Calculated properties

## LaIn3S6 (P21/m), at 300 K
DFT (r2SCAN) results
median phonon group velocity (heat-carrying modes, minimum-κ direction): 1.5 km/s
median relaxation time τ of the heat carriers in the most thermally resistive direction: 10 ps

## Au<sub>2</sub>BaGeS<sub>2</sub>Se<sub>2</sub> (C2), T/K = 600
r2SCAN+rVV10 results
median speed of heat-carrying phonons along the highest-κ direction: 1.1 km/s
median relaxation time of heat-carrying phonons along the highest-κ direction: 4.4 ps